cubic CdTe (110) on tetragonal CuAlS₂ (110) by r2SCAN+rVV10 with HSE06 band edges => E_v(CdTe) - E_v(CuAlS₂) 0.58 eV, E_c(CdTe) - E_c(CuAlS₂) -1.26 eV
tetragonal AgGaSe₂ (101) on tetragonal CdGeAs₂ (101), fit 2 by r2SCAN+rVV10 with HSE06 band edges (remark: this method missed its lab check) => E_v(AgGaSe₂) - E_v(CdGeAs₂) -1.04 eV, E_c(AgGaSe₂) - E_c(CdGeAs₂) -0.10 eV
zinc-blende BeTe (100) on cubic GaAs (100), fit 2 by HSE06 => E_v(BeTe) - E_v(GaAs) 0.14 eV
tetragonal ZnSnAs₂ (110) on tetragonal AlInAs₂ (100) [zincblende (110)] by HSE06 (remark: not checked against measurements) => E_v(ZnSnAs₂) - E_v(AlInAs₂) 0.28 eV, E_c(ZnSnAs₂) - E_c(AlInAs₂) -0.47 eV